First-principles data

| Formula | Symmetry | Case | Functional | Remark | Result |
|---|---|---|---|---|---|
| Fe5Ni6Al | No. 71 | - | GGA-PBEsol | - | d_max from Ni to its first coordination shell 2.542 Å |
| Ca2Al2Te5 | No. 164 | - | rev-vdW-DF2 | - | electron effective mass m* 0.14 m₀ |
| Rb2HgF6 | No. 225 | uniaxial [001] strain of +0.8% | MS1 | doubtful: the average over energy may be far from the value at the Fermi level itself, and can even change the other way | electronic density of states near the Fermi level (within about 0.2 eV) 0.954 states/eV per atom |
| Ni3CuAl2 | P3m1 | +2.4% biaxial strain in the (11-20) plane | HSE06 hybrid DFT | - | electronic density of states near the Fermi level (within about 0.2 eV) 0.414 states/eV per atom; E_strained − E_unstrained 10.64 meV atom⁻¹; mean in-plane stress (negative in compression) 5.849 GPa |
| TiTaIrNi5 | No. 25 | ε_biax = -1% in the (010) plane | DFT-LDA | - | calculated bandgap 0.00 eV |
| CrVZrN3 | No. 156 | - | r2SCAN meta-GGA | - | net spin moment 0.71 μB/atom |
| FeIr4Ni2Pd | No. 6 | - | SevenNet-0 (machine-learned potential) | - | cell volume per atom 13.4 Å^3/atom |
| Ti3V3C4 | No. 156 | - | GGA-PBEsol | - | mass density 5.156 g cm⁻³; avg. NN distance rNN 2.036 Å; lattice parameter a 2.981 Å; c lattice constant 14.41 Å; first-shell ⟨d⟩ at the V site 2.073 Å |
| Ir7Sn | No. 225 | uniaxial [110] strain of +0.8% | HSE06 hybrid DFT | - | calculated bandgap 0.00 eV |
| ordered GaAs0.5Sb0.5 | No. 43 | I-4-ordered | GGA-PBEsol | - | cell volume per atom 25.4 Å^3/atom |
| C4H8N2O2Se | No. 2 | ε_biax = -0.5% in the (010) plane | r2SCAN+D3(BJ) | - | cell volume per atom 9.6 Å^3/atom |
| Fe3Pt4In | Pmmm | - | PET-OMat-S (machine-learned potential) | - | cell volume per atom 15.0 Å^3/atom |